Task: estimate the r2SCAN result for double perovskite Ba2MgUO6.
Answer: bulk modulus 116 GPa

Q: What does r2SCAN give for BaTi$_{6}$O$_{12}$ (R$\bar{3}$)?
A: The bulk modulus is 148 GPa.

Task: estimate the r2SCAN+rVV10 result for CuAl2VN4 (I-42m).
Answer: bulk modulus 205 GPa

Q: What does r2SCAN give for MoGeSi (P4/nmm)?
A: The bulk modulus is 194 GPa.

Task: estimate the r2SCAN result for Mg$_{5}$RhPd$_{5}$Bi (Pmmm).
Answer: bulk modulus 106 GPa

Task: estimate the r2SCAN+D4 result for BiAl2O3F3 (P31m, No. 157).
Answer: bulk modulus 78 GPa

Q: What does r2SCAN+U give for KNaCu$_{2}$O$_{4}$ (Pmmn)?
A: The bulk modulus is 45 GPa.

Task: estimate the r2SCAN result for Ba$_{4}$TcO$_{6}$ (R$\bar{3}$c).
Answer: bulk modulus 85 GPa

Q: What does r2SCAN give for Zr$_{2}$Fe$_{3}$Al (R$\bar{3}$m)?
A: The bulk modulus is 130 GPa.

Task: estimate the r2SCAN result for Na$_{5}$Ta$_{12}$N$_{20}$ (C2/m).
Answer: bulk modulus 145 GPa

Q: What does r2SCAN give for SrBeSi (P6$_{3}$/mmc)?
A: The bulk modulus is 59 GPa.

Q: What does r2SCAN give for Hf3TaRu4 (Im-3m)?
A: The bulk modulus is 225 GPa.